Calculated properties

Compound  Symmetry  Case  Method  Substitutional energy [eV]
Ti$_2$Ru  P4/mmm, no. 123  Ag incorporated on the Ru sublattice, sublattice concentration 1/8  r2SCAN  2.32
gadolinium orthoaluminate perovskite  Pnma, no. 62  Zn incorporated on the Al sublattice, sublattice concentration 1/8  PET-OMat-S+D3(BJ) (machine-learned potential)  5.31
Nb$_4$InC$_2$P  P-6m2, no. 187  S incorporated on the P sublattice, sublattice concentration 1/4  PBEsol  -0.22
MAX-phase Ti$_2$GaN  -  Nb incorporated on the Ti sublattice, sublattice concentration 1/16  r²SCAN+SOC  1.00